First-principles data

Task: estimate the r²SCAN+rVV10 result for a Si atom (bonded to 2 H, and to 2 Ni and Si of the surface) of intact adsorbed SiH2 on bare NiSi(010), in the setting Pnma, whose b is the shortest axis (coverage 0.89 per nm²) (remark: the thin slab distorts; the surface is metastable, as it has a lower form; at best metastable, as a reacted form is lower; a bond of the surface opens).
Answer: smallest bond length d(Si–H) 1.49 Å, maximum Si–H bond length 1.66 Å, d(Si–Ni_surf) 2.27 Å, length of the Si–Si bond to the surface 2.39 Å and z coordinate relative to the highest non-hydrogen atom of the slab without adsorbate 1.3 Å